Simulation summary

[r²SCAN] GaSb (F-43m), under [110] uniaxial compressive stress: lowest phonon frequency at 14% compressive strain (small-supercell wavevectors, translational modes excluded, negative if imaginary) = 1.21 THz
[r²SCAN] Al2MgO4 (Fd-3m), spinel-type structure, tensile loading in the [110] direction, remaining stresses relaxed to zero (remark: past the first instability in r2SCAN): lowest vibrational frequency of a small supercell strained 17.5% in tension (rigid translations removed, imaginary shown as negative) = -3.99 THz, lowest vibrational frequency of a small supercell strained 27.5% in tension (rigid translations removed, imaginary shown as negative) = -8.68 THz
[r²SCAN] ZrN (Fm-3m), fully relaxed (111)[-1-12] shear deformation (remark: past the first instability in r2SCAN): lowest phonon frequency at 21% shear strain (small-supercell wavevectors, translational modes excluded, negative if imaginary) = -1.00 THz
[r²SCAN] ZrO2 (Pca21), polar orthorhombic phase (b < c < a), tension in the [001] direction, other stresses zero: lowest vibrational frequency of a small supercell strained 7.5% in tension (rigid translations removed, imaginary shown as negative) = 3.12 THz